α-quartz SiO2 by r2SCAN, of the electrons alone, at long wavelengths -> refractive index n 1.556, birefringence magnitude 0.010 [expt.: refractive index 1.553 (quartz, at 589.3 nm, 293 K), size of the birefringence 0.009 (quartz, approximate value)]